DFT results

PF₃* dissociation to PF₂* + F* at the (111) surface of rhodium
functional: RPBE//rev-vdW-DF2
remark: not checked against measurements
surface reaction energy ΔE, each adsorbate in its own cell: 0.61 eV

decomposition of chemisorbed or physisorbed NH₃ to surface-bound NH₂ and H on Ni/Si-terminated NiSi(111)
functional: optB88-vdW//rev-vdW-DF2
remark: not checked against measurements
surface reaction energy ΔE, each adsorbate in its own cell: -0.57 eV

surface step TaI₅* + AlI₂* → TaI₄* + AlI₃* on the aluminum-terminated (110) face of Al₃Ta
functional: RPBE//rev-vdW-DF2
remark: this method puts whole depositions too far uphill
surface reaction energy ΔE, each adsorbate in its own cell: -1.46 eV

clean Si(001)-2×1 at an in-plane strain of +3.0%, reaction 2 Sb (top layer) → Sb2(g) + a dimer vacancy (desorption of a group V dimer) at the two atoms of one dimer (bare Sb and bare Sb), 2.51 nm² slab cell
functional: HSE06-D3(BJ)//r2SCAN+rVV10
remark: not checked against measurements
net reaction energy to the desorbed, separated products: 6.39 eV